First-principles data

When Cu3Au-type PtNi3 is calculated with PBEsol, the volume is 11.7 Å³ per atom. We ran HSE06 on Rh4NiAl5 (P4/mmm) and found that its volume is 12.8 Å³ per atom. When RuB (Immm, orthorhombic) is calculated with PBEsol, the volume is 10.1 Å³ per atom. When Ba4C2N4Br2ICl (P1, triclinic) is calculated with PBEsol, the volume is 26.1 Å³ per atom.